Compound	Space group	Case	Theory	Remark	Near-Fermi-level density of states (DOS, window half-width ≈ 0.2 eV) [states/eV per atom]
Au2Zn2Al	-	(010) film, about 14 Å thick (on the ordered crystal's own axes), with Pd for the outermost Au	SG4	doubtful: the cells may differ in a second way, such as a distortion that only some of them made, so their differences needn't come from the stated change	0.312
CaScCu2Ga2	No. 164	(11-20) slab, 8.6 Å film	vdW-DF	-	0.763